First-principles data

With TPSS, we obtain for Mo3W2Ru [#123] (on the lattice of Ta3W2Ru) a N(E) within ~0.2 eV of EF of 1.018 states/eV per atom.
With GGA-PBEsol, we obtain for IrRhZnGa [#216] (-3% biaxial strain in the (110) plane) an average volume per atom of 12.9 Å3/atom.